Simulation summary

With HSE, we obtain for Sc3In4GaBAl3N12 in P3 (remark: doubtful: it includes the strain energy of another functional's geometry) a ΔE_mix vs. P31m Sc3Ga5BAl3N12 and P31m Sc3In5BAl3N12 of -6.092 meV atom⁻¹.